amorphous InGaZnO4 of low density (5.53 g/cm³), O atom (bonded to 1 In, 1 Ga and 1 Zn; to 2 In, 1 Ga and 1 Zn without the defect; 3.93 Å from the defect) at interstitial H (charge +1; as a hydroxyl; nearest metals Zn at 2.4 Å, Zn at 2.5 Å, Zn at 2.7 Å, In at 3.1 Å and Ga at 3.4 Å)
functional: r2SCAN
remark: such values missed their lab check; a learned potential made the glass; includes a lasting rearrangement of the glass
NQCC C_Q for ¹⁷O: -4.18 MHz
asymmetry parameter η of the electric field gradient tensor: 0.44